r2SCAN+rVV10 gives one F atom on free-standing graphene with a four-atom hole (one C and its three neighbours) whose 6 rim atoms each carry one H (remark: barely checked against measurements) a binding energy (at its deepest site, against the free atom, positive if bound) of 3.09 eV, an energy relative to ½ F2 (at its deepest site) of -2.24 eV and an energy relative to an adatom on the pristine sheet (at its deepest site) of -1.57 eV.

HSE06 gives nitrogen on oxygen's site with extra hydrogen near the interface of amorphous SiO2 on amorphous InGaZnO4, model 2 (a-SiO2 side of interface 1, d = 1.8 Å) (remark: one site in one model; the passivant doesn't stay bonded at the defect; includes a wider rearrangement of the stack; an unsure charge correction; not checked against measurements) a binding energy (positive if bound) relative to interstitial H 5.0 Å into the amorphous SiO2 (Fermi level at the VBM of amorphous InGaZnO4) of 1.57 eV.

r²SCAN predicts that Ga migration by the interstitial mechanism in Nb2N in P-31m has a Bader charge of Ga (at the transition state) of -0.64 e, a magnetic moment of Ga (at the transition state) of 0 μB, a relaxation volume (at the transition state) of 15.7 Å³, a shortest Ga-Nb distance (at the transition state) of 2.25 Å and a shortest Ga-N distance (at the transition state) of 2.75 Å.

HSE06 on r2SCAN geometries gives an O atom (bonded to 1 In and 2 Ga; 2.42 Å from the defect) at an O vacancy (charge +2; the missing O was bonded to 3 In and 1 Ga; nearest metals In at 1.9 Å, In at 2.2 Å, Ga at 2.4 Å, In at 2.6 Å and In at 3.3 Å) in amorphous In-Ga-O with In:Ga = 3:1 (remark: such values missed their lab check; a learned potential made the glass) a quadrupole coupling C_Q of ¹⁷O of 3.71 MHz.